{"compound": "GaEt3 adsorbed on bare Mo(110)", "system": "coverage 0.89 per nm², intact", "method": "vdW-DF2", "remark": "at best metastable, as a reacted form is lower in r2SCAN+rVV10", "d_min(Ga_ads-Mo_surf) [Å]": 2.86}